Q: What does DFT (LDA) give for MoW₂TiSe₄Te₃S in Pm, monoclinic (remark: doubtful: it includes the strain energy of another functional's geometry)?
A: The mixing enthalpy with respect to Pm W₃MoSe₄Te₃S and Pm Ti₃MoSe₄Te₃S is 17.39 meV/atom.